SrCl2·2H2O [C2/c]
functional: r2SCAN+rVV10
electron effective mass at 5° from the a axis: 0.40 m0
electron mass 5° off the ab-plane normal: 0.41 m0
electron effective mass m$_e$* along the b direction: 0.42 m0

Pb2InTaO6 [C2/m]
functional: r2SCAN
effective electron mass along a*: 0.23 m0
electron effective mass m$_e$* along the b direction: 0.38 m0
m$_e$* along c: 0.52 m0

Cl$_5$FTl$_2$V [I4mm, no. 107]
functional: r2SCAN+U+rVV10
electron eff. mass (ab plane): 6.1 m0
m$_e$* along c: 3.7 m0

β-Bi$_2$O$_{11}$Ti$_4$
functional: r2SCAN
electron effective mass m$_e$* along the b direction: 0.73 m0
electron effective mass m$_e$* at 10° from c: 2.2 m0
electron effective mass at 10° from the normal to the bc plane: 7.8 m0